Calculated properties

When quadruple perovskite Ru4Cu3NdO12 is calculated with r²SCAN+U, the density of states at the Fermi energy is 0.28 per eV per atom.

We ran DFT-r2SCAN on HfMgSc2P4 (space group P2/m) and found that its density of states at the Fermi energy is 0.11 per eV per atom.